According to r²SCAN, HLi$_3$Se [Pm$\bar{3}$m] has an energy above the convex hull of 34 meV per atom, a cohesive energy (E$_{coh}$) of 2.93 eV per atom and a crystal density of 2.75 g cm⁻³. According to r²SCAN, intermetallic Sc$_2$Rh$_3$Al [Cmmm] has a single-crystal elastic constant C44 of 76.4 GPa, a single-crystal elastic constant C55 of 69.3 GPa and a single-crystal elastic constant C66 of 98.2 GPa. At the r²SCAN level, titanium palladium carbide (Ti$_3$PdC) [I4/mcm] shows a DOS at the Fermi level of 0.42 per eV per atom. According to r²SCAN+U+rVV10, rubidium strontium copper chloride (RbSr$_3$Cu$_4$Cl$_{12}$) [R32] has a J$_s$ of 0.019 T and an electron spin polarisation at ε$_F$ of -100 %. According to r²SCAN, BaAgAu2 [R-3m] has a width of the hyperbolic frequency range of 0.03 eV and an avg. Im ε$_{inter}$ for λ from 800 to 2500 nm of 22. At the r²SCAN level, intermetallic Ca$_3$PdZn [P2$_1$/m] shows a ratio of absorption cross-section to particle volume for a small sphere suspended in water at wavelengths of 400 to 700 nm of 43 μm²/μm³ and a ratio of absorption cross-section to particle volume for a small sphere suspended in water at wavelengths of 700 to 1350 nm of 5.1 μm²/μm³. At the r²SCAN level, ScPaS₃ [Cmcm, orthorhombic] shows a m$_h$* along a of 1.9 m_e, a m$_h$* along b of 6.5 m_e and an effective hole mass along the crystallographic c axis of 13 m_e. According to r²SCAN, potassium molybdenum nitride (K$_3$MoN$_3$) [Cmcm] has a c-axis electron effective mass of 0.22 m_e, an electron effective mass along the b axis of 2.4 m_e and an electron effective mass along the a axis of 3.1 m_e. At the r²SCAN level, PSe$_3$Y$_4$ [I4/mmm] shows a bulk elastic modulus of 84 GPa. At the r²SCAN level, sodium manganese iron sulfide (NaMnFeS$_3$) [P2$_1$/m] shows a mean net atomic charge of Na from Bader analysis of 0.87 e, a mean net atomic charge of Mn from Bader analysis of 1.29 e, a mean net atomic charge of Fe from Bader analysis of 1.03 e and a mean net atomic charge of S from Bader analysis of -1.07 e. According to r²SCAN+U+rVV10, F$_2$FeN [C2/m] has an in-plane hole effective mass of 11 m_e, a valence-band density-of-states effective mass of 14 m_e, an effective density of states in the valence band at 300 K of 1.3e+21 cm⁻³, a spacing between the uppermost valence band and the next one of like spin of 0.03 eV and an energy separation between the spin-up and spin-down valence-band maxima of 1.56 eV. According to r²SCAN shifted to the HSE06 gap, AsFeP [P2/m] has a real part of the refractive index for E ∥ b at 589 nm of 4.41, an index of refraction at 8° to the a-axis for a wavelength of 589 nm of 4.69 and a RI at 589 nm (close to the ab-plane normal) of 5.11.